Ba3ZnSb2O9 (P63/mmc) | r2SCAN | density: 6.64 g cm⁻³ | E_hull (compound itself excluded from the hull): -31 meV/atom | cohesive energy Ec: 4.84 eV/atom
monoclinic Fe2Ge3O8 (No. 12), (1 0 0) surface plane | the study of adsorption in HSE06+D4 (starting from r2SCAN's structures) | H2O adsorption energy (HSE06+D4): -0.84 eV | NH3 adsorption energy (HSE06+D4): -1.10 eV | H2O adsorption energy minus NH3 adsorption energy using HSE06 with Grimme's D4 dispersion correction: 0.26 eV
rhombohedral Sr2ZnAl (No. 160), (0001) surface plane | r2SCAN | surface energy σ: 0.26 J/m²
La7Ag8GaO16 (Cm) | B3LYP | theoretical E_gap: 3.72 eV
rhombohedral Mg3In2Se6 (No. 146) | TASK | theoretical difference between the minimum direct gap and the fundamental gap with the TASK functional: 0.00 eV
CuInAl4S8 (R3m), (01-15) surface | r2SCAN (remark: may be polar) | surface energy σ: 0.58 J/m²
cubic Ti3InC4 (No. 221), (2 2 1) surface plane | r2SCAN | surface energy σ: 0.98 J/m²
tetragonal AgMgGaSe3 (No. 122), neutral gallium vacancy (V_{Ga}), Ga-rich | r2SCAN+rVV10 | formation energy: 4.24 eV
tetragonal Fe4Ni15Sn (No. 123) | r2SCAN | mean formation energy of a set of vacancies: 0.54 eV
orthorhombic Gd3FeO6 (No. 36) | r2SCAN, with HSE06's ε∞ | wavenumber of the highest vibrational mode at the Brillouin zone center with TO–LO splitting: 670 cm^-1
orthorhombic BaBiO2Cl (No. 63) | r2SCAN+rVV10 | conduction-band density of states effective mass: 1.85 m₀ | DOS effective mass md* for holes: 5.79 m₀ | smallest vertical gap to the next band up among states near the conduction band edge: 0.52 eV | minimum directional electron effective mass: 0.50 m₀ | electron effective mass in the heaviest direction: 2.85 m₀ | energy separation between the CBM and the opposite-spin conduction band edge: 0.00 eV
Er2MnIr3 (P63/mmc) | r2SCAN | rms electron velocity at the Fermi level: 1.72 10⁵ m/s | a-axis plasma energy ħω_p: 1.78 eV | Drude plasma frequency for E ∥ b: 1.78 eV | ħω_p,c: 1.55 eV